First-principles data

SnPbSe2 (No. 123) / DFT-PBE / calculated electronic band gap: 0.00 eV
ZrScRu2 (No. 123) / DFT-PBEsol / electronic DOS in a window of about ±0.4 eV centered on the Fermi energy: 0.502 states/eV per atom / G_VRH: 81.40 GPa / VRH Young's modulus: 212.5 GPa / highest phonon frequency at q = 0 for the cell used in the calculation: 267.1 1/cm / energy of mixing ΔE_mix (reference states: ZrRu and ScRu, both in space group Pm-3m): -57.86 meV/atom / νH: 0.305
LaIrSi3 (No. 107) / PW91 / electronic DOS in a window of about ±0.2 eV centered on the Fermi energy: 0.320 states/eV per atom
LiInO2 (No. 141) / DFT-PBE / calculated minimum direct energy gap: 2.409 eV